Computed values

| formula | space group | case | functional | remark | log₁₀ c_v for 50% C trapping at 100 °C (c_v in vacancies per host atom) | log₁₀ c_v for 50% C trapping at 400 °C (c_v in vacancies per host atom) | log₁₀ c_v for 50% C trapping at 800 °C (c_v in vacancies per host atom) |
|---|---|---|---|---|---|---|---|
| orthorhombic TiSi2 | Cmcm, #63 | V_Si–C complex, the lowest of the inequivalent Si sites | RPBE on rescaled r²SCAN geometries | not checked against measurements | -15.0 | -8.8 | -5.9 |
| orthorhombic MoN | Pnma, #62 | V_N–C complex | PBEsol on rescaled r²SCAN geometries | not checked against measurements | -61.5 | -34.0 | -21.2 |
| tetragonal Ta4N3 | I4/mmm, #139 | V_N–C complex, the lowest of the inequivalent N sites | r²SCAN+rVV10 on rescaled r²SCAN geometries | not checked against measurements | -9.1 | -5.4 | -3.6 |
| tetragonal Ta | P4_2/mnm, #136 | C–vacancy complex, the lowest of the inequivalent Ta sites | r²SCAN+rVV10 on rescaled r²SCAN geometries | not checked against measurements; includes the vacancy's move to another kind of site | -5.2 | -3.0 | -2.0 |